Ge(100) (2×1) surface with two H per dimer, one on each dimer atom, reaction Ge-H* + ZnEt2 → Ge-ZnEt* + C2H6 (ligand exchange on a hydrogen-ended surface), surface cell area 1.28 nm²
functional: ωB97M-V//r²SCAN+rVV10
remark: not checked against measurements
adsorption energy before reaction (negative if bound): -0.61 eV
reaction energy (from the separated reactants to the separated products): -1.26 eV
reaction energy (from the separated reactants to the adsorbed products, before desorption): -1.53 eV
desorption energy of the gaseous product: 0.27 eV

the gas-phase reaction PtF6 → PtF5 + F
functional: PBE0-D3(BJ)
remark: spin-orbit coupling is treated only roughly
Pt-F distance to the leaving ligand in the reactant: 1.853 Å
total Wiberg-Mayer bond order to the leaving ligand: 0.61
relaxed force constant of the bond that breaks: 483 N/m
Bader charge on the leaving ligand in the reactant: -0.44 e
electronic dissociation energy to unrelaxed fragments: 222 kJ/mol

oxygen vacancy (V_O) in amorphous indium zinc oxide with In:Zn = 1:1, number of atoms: 162, sample index: 7, Fermi level: CBM, reference: ½O2
functional: r2SCAN
remark: a learned potential made the glass; not checked against measurements
formation energy at the most stable site (charge +2): 1.32 eV
formation energy at the most stable site (charge 0): 2.62 eV

amorphous In-Zn mixed oxide with a molar In-to-Zn ratio of 5:1, In atom (neighbours O at 2.12, 2.13, 2.16, 2.18 and 2.34 Å; H at 1.98 Å; nearest metal In at 3.16 Å; 1.98 Å from the defect) at interstitial H (charge -1; as H on metal; nearest metals In at 2.0 Å, In at 2.0 Å, In at 2.7 Å, In at 3.1 Å and In at 3.2 Å)
functional: r²SCAN ΔSCF
remark: not checked against measurements; a learned potential made the glass; usually not the lowest form at this charge; includes a lasting rearrangement of the glass; without the cell's charged background, about 0.2 eV higher per unit of positive charge
core-level In 3d binding-energy shift (relative to its element's mean in the defect-free film): 0.10 eV

a-Al2O3 (7.2 F/nm²), C atom (bonded to H, 2 C and N; one of 2 alike) of intact adsorbed SiH3(NiPr2), adsorbed at a surface density of 0.90 × 10¹⁴ per cm²
functional: r²SCAN+rVV10
remark: one small patch, and a learned potential made the glass; the surface is metastable, as it has a lower form; a bond of the surface opens
bond length C-H: 1.09 Å
bond length C-C: 1.53 Å
bond length C-N: 1.55 Å
height above the adsorbate-free surface's top heavy atom: 1.2 Å

Al3Ta (tantalum trialuminide) (space group I4/mmm, No. 139), random distribution of aluminum vacancies, DO22 structure, 6.2 defects/100 lattice sites = 8% of Al positions
functional: PBEsol
root-mean-square displacement of the atoms from their lattice sites: 0.09 Å
largest principal strain against the perfect crystal at equal volume (in any cell, uncertain by up to 2 points): 2.1 %

step in which adsorbed RuHCl3 and adsorbed H react to give adsorbed RuCl3 and adsorbed H2 on Ru(0001)
functional: RPBE//rev-vdW-DF2
remark: this method puts whole depositions too far uphill
reaction energy (each species adsorbed separately): 0.82 eV

hydroxylated α-cristobalite SiO2(101) (single silanols, 4.9 OH/nm²), C atom (in C2H7HfO2; bonded to 3 H and O; one of 2 alike) of the adsorbed product of the step O-Hf(OMe)3* → O-HfH(OMe)2* + H2C=O (earlier: Hf(OMe)4 monomer binds at O-H and loses OMe as MeOH), adsorbed at a surface density of 0.61 × 10¹⁴ per cm²
functional: r²SCAN ΔSCF on r²SCAN+rVV10 geometries
remark: its lab check passed, but had no case like this; the product may have lower forms
core-level C 1s binding energy (from the vacuum level of the adsorbate-free surface, calibrated to one measured line): 291.81 eV

clean W(110), reaction Mo(cht)(CO)3 → C10H7MoO3* + H* (by C-H scission; Mo(cht)(CO)3 = tricarbonyl(cycloheptatriene)molybdenum) at a full inhibitor layer of acetylacetone (enol) (bound by Hacac → C5H7O2* + ½ H2; 2.7 per nm²), less one molecule per cell,, 1.48 nm² surface unit cell
functional: r²SCAN+rVV10
reacting C-H distance at the transition state: 1.52 Å
reacting H-W distance at the transition state: 1.84 Å
reacting C-W distance at the transition state: 2.23 Å

gas-phase silyl group transfer between Al(CH3)3 and SiH4 producing Al(SiH3)(CH3)2 and CH4
functional: transition-state theory with Eckart tunneling on ωB97M-V//ωB97X-D3(BJ)
remark: not checked against measurements
log10 of the rate constant in cm³ molecule⁻¹ s⁻¹ (100 °C, high-pressure limit): -31.7
log10 of the rate constant in cm³ molecule⁻¹ s⁻¹ (200 °C, high-pressure limit): -27.8
log10 of the rate constant in cm³ molecule⁻¹ s⁻¹ (300 °C, high-pressure limit): -25.1
log10 of the rate constant in cm³ molecule⁻¹ s⁻¹ (400 °C, high-pressure limit): -23.1

elementary step SiCl(CH3)3* + * → Si(CH3)3* + Cl* on Cu(111)
functional: harmonic transition-state theory on RPBE//rev-vdW-DF2
log10 of the backward rate constant in s⁻¹ (300 °C, per site at unit coverages): 3.8
log10 of the reaction probability per collision from the gas (300 °C): -18.9

an isolated pair of neutral H and Br atoms, lowest electronic state found, head-on collision, by centre-of-mass energy
functional: scalar-relativistic ωB97M-V
remark: not checked against measurements
distance of closest approach (at 1000 eV): 0.1702 Å
distance of closest approach (at 3000 eV): 0.0887 Å

the aqueous reaction HF + Si(OH)(NH2)3 → NH3 + SiF(OH)(NH2)2, undissociated molecules at 1 mol/L in pure water, no explicit solvent
functional: DLPNO-CCSD(T)/CBS//B3LYP-D4 plus ωB97M-V/SMD solvation
remark: checked against only a few measurements; the continuum hydrates HF too weakly
Gibbs energy of reaction at 25 °C: -92.8 kJ/mol

oxidative addition IrCl3(g) + H2(g) → IrH2Cl3(g)
functional: PBE0-D3(BJ)//ωB97X-D3(BJ)
remark: the same calculation in ωB97M-V missed its lab check on transition metals' reaction enthalpies; a species has a lower, rearranged form; strong spin-orbit coupling is left out
reaction enthalpy at 298 K: -56.1 kJ/mol

ionizing collision of an electron with a free NbOCl2 molecule producing NbOCl + Cl⁺ + 2e
functional: PBE0-D3(BJ)//ωB97X-D3(BJ)
remark: not checked against measurements
thermochemical threshold energy at 0 K: 17.75 eV

the gas-phase dissociative ionization e⁻ + RhCl3 → RhCl2 + Cl⁺ + 2 e⁻
functional: r²SCAN-D4//ωB97X-D3(BJ)
remark: not checked against measurements; a ground state's spin is unsure
thermochemical threshold energy at 0 K: 15.34 eV